Computed values

Formula, Symmetry, Functional, Result
Y2NbIr4Ga3, P-4m2, DFT-r2SCAN, Y 4d partial density of states at the Fermi level per eV per Y atom 0.73; Nb 4d partial density of states at the Fermi level per eV per Nb atom 1.23; Ir 5d partial density of states at the Fermi level per eV per Ir atom 0.42; Ga 4s partial density of states at the Fermi level per eV per Ga atom 0.049; Ga 4p partial density of states at the Fermi level per eV per Ga atom 0.38
MgZn3Al2, C2/c, DFT-r2SCAN, Zn 3d partial density of states at the Fermi level per eV per Zn atom 0.011; Al 3p partial density of states at the Fermi level per eV per Al atom 0.35
ScAsSe, I4/mmm, DFT-r2SCAN, Sc 3d partial density of states at the Fermi level per eV per Sc atom 0.052; As 4s partial density of states at the Fermi level per eV per As atom 0.018; As 4p partial density of states at the Fermi level per eV per As atom 0.14; Se 4p partial density of states at the Fermi level per eV per Se atom 0.086
GaCr2Te4, Fd-3m, r2SCAN+rVV10, Ga 4s partial density of states at the Fermi level per eV per Ga atom 0.11; Ga 4p partial density of states at the Fermi level per eV per Ga atom 0.16; Cr 3d partial density of states at the Fermi level per eV per Cr atom 0.45; Te 5s partial density of states at the Fermi level per eV per Te atom 0.032; Te 5p partial density of states at the Fermi level per eV per Te atom 0.16
Zr6CuAu, Pm-3, DFT-r2SCAN, Zr 4d partial density of states at the Fermi level per eV per Zr atom 1.34; Cu 3d partial density of states at the Fermi level per eV per Cu atom 0.19; Au 5d partial density of states at the Fermi level per eV per Au atom 0.14
Co3Se4, C2/m, DFT-r2SCAN, Co 3d partial density of states at the Fermi level per eV per Co atom 0.16; Se 4p partial density of states at the Fermi level per eV per Se atom 0.048
PtAu15, P-6m2, DFT-r2SCAN, Pt 5d partial density of states at the Fermi level per eV per Pt atom 0.42; Au 5d partial density of states at the Fermi level per eV per Au atom 0.11
LaAg3Au, I4mm, DFT-r2SCAN, La 5d partial density of states at the Fermi level per eV per La atom 0.88; La 4f partial density of states at the Fermi level per eV per La atom 0.099; Ag 4d partial density of states at the Fermi level per eV per Ag atom 0.041; Au 5d partial density of states at the Fermi level per eV per Au atom 0.055